Ca3AsP2 (P-62m), neutral P vacancy, 36-atom cell, from the pure elements by LDA (remark: doubtful: it includes the strain energy of another functional's geometry) -> E$_f$ 2.1 eV
IrWHf2O8 (Cmm2, orthorhombic), V_Hf[0] defect (site 1 of 2), 24-atom supercell, referenced to the pure elements by PBEsol -> E$_f$ 8.5 eV
CuRh$_3$ (P$\bar{6}$m2, no. 187), neutral vacancy on the rhodium sublattice (next to 3 Cu and 9 Rh), 36-atom cell, Cu-rich growth conditions by HSE06 (remark: doubtful: it includes the strain energy of another functional's geometry) -> E$_f$ 1.9 eV
Ge$_5$Si (C2, no. 5), neutral vacancy on the silicon sublattice, 48-atom cell, Si-rich growth conditions by r2SCAN -> E$_f$ 2.2 eV
Pt$_9$NbZr$_2$ (P4/mmm, no. 123), neutral niobium-on-zirconium antisite, vs. pure elements, 24 atoms/cell by r2SCAN -> E$_f$ 2.2 eV
PtPdGe (P6$_3$mc, no. 186), neutral vacancy on the germanium sublattice, vs. pure elements, 36 atoms/cell by HSE06 (remark: doubtful: it includes the strain energy of another functional's geometry) -> E$_f$ 2.8 eV
LiTaCoAl (F-43m), neutral Ta vacancy, 32-atom cell, from the pure elements by rev-vdW-DF2 -> E$_f$ 2.1 eV
Hf3MoC2Si2 (P3m1), neutral Si vacancy (next to 3 Hf and 3 Mo), 32-atom cell, from the pure elements by PET-OMat-S (machine-learned potential) -> E$_f$ 1.9 eV
ScNiNO (Pmmm), neutral O vacancy, 32-atom cell, from the pure elements by r2SCAN+rVV10 (remark: doubtful: it includes the strain energy of another functional's geometry) -> E$_f$ 4.5 eV
GaIn$_6$PAs$_6$ (P1, no. 1), neutral gallium-on-arsenic antisite (site 3 of 6), vs. pure elements, 42 atoms/cell by SOGGA11 (remark: doubtful: it includes the strain energy of another functional's geometry) -> E$_f$ 1.8 eV
Zr$_2$Hf$_3$Sc (P$\bar{6}$2m, no. 189), neutral vacancy on the zirconium sublattice, vs. pure elements, 48 atoms/cell by MS-PBEl (remark: doubtful: it includes the strain energy of another functional's geometry) -> E$_f$ 2.6 eV
PdPt$_7$Ge$_3$Si$_5$ (Pm, no. 6), neutral vacancy on the silicon sublattice (site 4 of 5), vs. pure elements, 32 atoms/cell by HSE06 (remark: doubtful: it includes the strain energy of another functional's geometry) -> E$_f$ 1.2 eV
TiV2Ru (F-43m), neutral V-on-Ti antisite, 32-atom cell, from the pure elements by r2SCAN -> E$_f$ -0.1 eV
Hg2AsCl2 (C2/m), neutral As interstitial, 40-atom cell, from the pure elements by PBEsol+D3(BJ) (remark: doubtful: it includes the strain energy of another functional's geometry) -> E$_f$ 1.3 eV
ZnAu$_3$Y$_4$ (Pmm2, no. 25), neutral vacancy on the yttrium sublattice (next to 3 Au and 4 Zn), vs. pure elements, 32 atoms/cell by PBEsol -> E$_f$ 2.7 eV
Rh$_2$Ta (P6$_3$/mmc, no. 194), neutral vacancy on the rhodium sublattice (14-fold site), 36-atom cell, Rh-rich growth conditions by HSE06 (remark: doubtful: it includes the strain energy of another functional's geometry) -> E$_f$ 2.4 eV
Cd$_2$Ba$_2$As$_3$ (C2/m, no. 12), neutral vacancy on the arsenic sublattice (3-fold site), vs. pure elements, 42 atoms/cell by PBEsol (remark: doubtful) -> E$_f$ 2.0 eV
NbIr8 (I4/mmm), neutral Nb-on-Ir antisite (next to 11 Ir and 1 Nb), 27-atom cell, Nb-rich by r2SCAN -> E$_f$ -1.5 eV
Cu8P (I4/mmm), neutral P-on-Cu antisite (next to 10 Cu and 2 P), 27-atom cell, P-rich by BEEF-vdW (remark: doubtful: it includes the strain energy of another functional's geometry) -> E$_f$ 0.5 eV
Ga5AlP4Sb2 (Pmm2), neutral Al vacancy, 48-atom cell, from the pure elements by PET-MAD-S 1.6 (machine-learned potential) -> E$_f$ 3.9 eV
LaSrSi$_4$ (I$\bar{4}$m2, no. 119), neutral vacancy on the strontium sublattice, vs. pure elements, 30 atoms/cell by PBEsol (remark: doubtful) -> E$_f$ 3.1 eV
AlGa$_5$N$_2$P$_4$ (Cm, no. 8), neutral vacancy on the nitrogen sublattice (site 1 of 2), vs. pure elements, 36 atoms/cell by r2SCAN+SOC (remark: doubtful: it includes the strain energy of another functional's geometry) -> E$_f$ 2.3 eV
NaK$_3$P$_2$O$_6$F$_2$ (P$\bar{3}$m1, no. 164), neutral phosphorus interstitial, vs. pure elements, 42 atoms/cell by r2SCAN -> E$_f$ 4.6 eV
La$_3$Te$_2$S (P$\bar{3}$m1, no. 164), neutral vacancy on the sulfur sublattice, vs. pure elements, 24 atoms/cell by HSE06 (remark: doubtful: it includes the strain energy of another functional's geometry) -> E$_f$ 4.9 eV
Al$_2$Ga$_4$P$_3$Sb$_3$ (P3m1, no. 156), neutral gallium-on-aluminum antisite (next to 3 P and 1 Sb), vs. pure elements, 36 atoms/cell by r2SCAN -> E$_f$ 0.4 eV
GaAl5Sb6 (R3), neutral H interstitial, 48-atom cell, from the pure elements by PET-OMAD-S (machine-learned potential) -> E$_f$ 1.0 eV
ZnSn$_3$Cd$_2$O$_6$ (Cm, no. 8), neutral copper interstitial, vs. pure elements, 24 atoms/cell by HSE06+D3(BJ) (remark: doubtful: it includes the strain energy of another functional's geometry) -> E$_f$ 1.7 eV
La2Pd4InGe3 (P-4m2), neutral Pd vacancy (site 2 of 3), 30-atom cell, from the pure elements by SevenNet-l3i5 (machine-learned potential) -> E$_f$ 1.5 eV
FeMn$_3$Sc$_2$ (P6$_3$/mmc, no. 194), neutral manganese-on-iron antisite, vs. pure elements, 36 atoms/cell by AM05 (remark: doubtful: it includes the strain energy of another functional's geometry) -> E$_f$ 0.4 eV
AuRb$_5$O$_2$Po (P4/mmm, no. 123), neutral vacancy on the polonium sublattice, vs. pure elements, 36 atoms/cell by vdW-DF-cx (remark: doubtful: it includes the strain energy of another functional's geometry) -> E$_f$ 4.5 eV
PtNi3 (I4/mmm), neutral Ni vacancy (site 3 of 3), 32-atom cell, Ni-rich by PBEsol -> E$_f$ 1.5 eV
HfZrV4 (F-43m), neutral Zr vacancy, 24-atom cell, from the pure elements by HSE06 (remark: doubtful: it includes the strain energy of another functional's geometry) -> E$_f$ 2.2 eV